According to r2SCAN+rVV10, a t-HfO₂ (100) slab in vacuum (P42/nmc, 6 cation layers) (Miller indices referred to a 3.6 × 3.6 × 5.2 Å cell, clean surface) (remark: this method missed its lab check; the film left that phase as it relaxed, and what it became depends on the search) has a change from the bulk in the spacing between cation layers 1 and 2 (counted from the surface, mean of both faces) of -35.5 %, a change from the bulk in the spacing between cation layers 2 and 3 (counted from the surface, mean of both faces) of 40.2 % and a change from the bulk in the spacing between cation layers 3 and 4 (counted from the surface, mean of both faces) of -29.6 %.

At the r2SCAN+rVV10 level, a vacuum-separated ZrO₂ (011) slab containing 6 cation layers and constructed from the monoclinic structure (space group P21/c) (clean surface) (remark: this method missed its lab check) shows a change from the bulk in the spacing between cation layers 1 and 2 (counted from the surface, mean of both faces) of -17.9 %, a change from the bulk in the spacing between cation layers 2 and 3 (counted from the surface, mean of both faces) of 6.9 % and a change from the bulk in the spacing between cation layers 3 and 4 (counted from the surface, mean of both faces) of -5.9 %.

At the r2SCAN+rVV10 level, a substrate-free Hf₀.₅Zr₀.₅O₂ film with a thickness of 5 cation layers, cut parallel to the (111) plane of the polar Pca21 crystal (polar axis c, Hf and Zr in alternate planes, at +1.5% biaxial strain, with 1 × (OH⁻ added on the positive face and H⁺ added on the negative face) per 47 Å² cell) (remark: not checked against measurements) shows a change from the bulk in the spacing between cation layers 1 and 2 (counted from the polarization's positive face) of 0.6 %, a change from the bulk in the spacing between cation layers 2 and 3 (counted from the polarization's positive face) of -0.3 %, a change from the bulk in the spacing between cation layers 3 and 4 (counted from the polarization's positive face) of 0.1 % and a change from the bulk in the spacing between cation layers 4 and 5 (counted from the polarization's positive face) of -0.4 %.